Calculated properties

Formula	Symmetry	Functional	Remark	Energy of mixing ΔE_mix (reference states: Nb2FeZn and Zr2FeZn, both in space group P4/mmm) [meV per atom]
orthorhombic Zr5NbFe3Zn3	Cmm2, orthorhombic	DFT-r2SCAN	doubtful: the cell and its end members may not have kept one structure	-6.945